Calculated properties

r²SCAN+SOC predicts that hole-type charge carriers in TbCsS$_{2}$ (No. 194) has a Seebeck coefficient at 900 K and a carrier concentration of 1e+18 cm⁻³ of 754 μV K⁻¹, a Seebeck coefficient at 900 K and a carrier concentration of 1e+19 cm⁻³ of 556 μV K⁻¹, a Seebeck coefficient at 900 K and a carrier concentration of 1e+20 cm⁻³ of 360 μV K⁻¹ and a Seebeck coefficient at 900 K and a carrier concentration of 1e+21 cm⁻³ of 184 μV K⁻¹.

r²SCAN+SOC gives hole-type charge carriers in ordered ZnTe$_{0.25}$Se$_{0.75}$ (No. 160) (remark: The undoped crystal's own electrons and holes change the coefficient by 10 μV/K or more up to 10¹⁸ per cm³ at 900 K, and the second set's often at heavier doping and lower temperature too. Those values hang on the gap, and on giving electrons and holes the same relaxation time. r2SCAN usually makes a gap too narrow. HSE06 gives these bands a gap of 1.24 eV) a Seebeck coefficient at 300 K and a carrier concentration of 1e+18 cm⁻³ of 414 μV K⁻¹, a Seebeck coefficient at 300 K and a carrier concentration of 1e+19 cm⁻³ of 217 μV K⁻¹ and a Seebeck coefficient at 300 K and a carrier concentration of 1e+20 cm⁻³ of 49 μV K⁻¹.